formula & system & method & remark & ΔBE(Hf 4f7/2) vs. the substrate peak [eV] & initial-state Hf 4f7/2 chemical shift referenced to the substrate signal [eV] & relaxation contribution to the Hf 4f7/2 chemical shift with respect to the substrate peak [eV] \\
\hline
aminated monoclinic HfO2(001), with 3.8 bridging NH2 and 3.8 bridging OH per nm² & surface Hf atom (bonded to 6 O, and to F of the adsorbate; 1.6 Å below the adsorbate-free surface's top heavy atom) beside reacted NF3 (split into F2N (on N) and F (on Hf)), coverage 0.95 per nm² & r²SCAN ΔSCF on r²SCAN+rVV10 geometries & its lab check passed, but had no case like this; the surface is metastable, as it has a lower form; other products may be lower; less sure for a transition metal in a compound & 0.22 & 0.02 & 0.20 \\